Simulation summary

BAs in F-43m, no. 216, under a constant hydrostatic pressure of 4 GPa, in tension along [100], other stresses relaxed, stress and strain counted from the hydrostatic state by r2SCAN -> d<sub>min</sub>(B–As) at peak stress (neighbor pairs of the unstrained lattice) 2.27 Å, d<sub>max</sub>(B–As) at peak stress over pairs that are neighbors at zero strain 2.27 Å